* Ag2ZnSiS4 in Pc: r²SCAN+rVV10 frequency of the lowest Γ-point optical mode 33 cm-1, maximum zone-center phonon frequency with LO-TO splitting 539 cm-1, largest principal static dielectric constant 8.5